Task: estimate the r²SCAN result for tetragonal Sn₄Pd₁₅Cr (P4/mmm, No. 123).
Answer: electron occupation of the 5p subshell per tin atom 2.4 and occupied Sn 5p band center relative to the Fermi level -4.34 eV